{"compound": "GaAl3B2P6", "space_group": "P3m1", "method": "r2SCAN+D3(BJ)", "V/N [Å^3/atom]": 17.3}
{"compound": "Si3C", "space_group": "P3m1", "system": "at 3 GPa", "method": "Tersoff (force field)", "V/N [Å^3/atom]": 14.2}
{"compound": "AgCdAlTe3 (silver cadmium aluminum telluride)", "space_group": "Cm", "method": "PET-OMat-S+D3(BJ) (machine-learned potential)", "V/N [Å^3/atom]": 31.6}
{"compound": "CaHgF4 (calcium mercury fluoride)", "space_group": "P4/mmm", "method": "BLYP", "V/N [Å^3/atom]": 14.5}
{"compound": "TiAgGa", "space_group": "Amm2", "method": "r2SCAN+SOC", "V/N [Å^3/atom]": 16.3}
{"compound": "Al4NP2As", "space_group": "Pmm2", "method": "GFN1-xTB (tight binding)", "V/N [Å^3/atom]": 18.9}
{"compound": "AgCu5", "space_group": "P4/mmm", "system": "at 10 GPa", "method": "BEEF-vdW", "V/N [Å^3/atom]": 12.4}
{"compound": "Hf-Rh-Pd-Cu compound HfRhPdCu", "space_group": "Pmmm", "method": "PET-OMAD-S (machine-learned potential)", "V/N [Å^3/atom]": 14.6}